DFT results

Crystal; Space group; Case; Theory; Density of states within about 0.2 eV of the Fermi level [states/eV per atom]
trigonal CoNi2InSb; P3m1; lattice parameters set to PdNi2InSb values; r2SCAN+rVV10; 0.783